{"compound": "Al2O2(O2)", "space_group": "#12", "method": "HSE06", "energy above the lowest-energy combination of other phases [meV per atom]": 200}
{"compound": "Pd3In", "space_group": "#221", "method": "r2SCAN", "energy above the lowest-energy combination of other phases [meV per atom]": 30, "total density of states (TDOS) at E_F [per eV per atom]": 0.75}